Calculated properties

Calculations on an O vacancy with 2 H atoms added near the interface between SiO<sub>2</sub> and GaN(1-100) (0.7 Å into the amorphous SiO2 from interface 1) with HISS (remark: one site in one model; a metastable level in HSE06; includes a wider rearrangement of the stack; the same calculation in HSE06 missed its lab check) yield a defect transition level (+2/+1) above E<sub>V</sub> of GaN of 3.29 eV.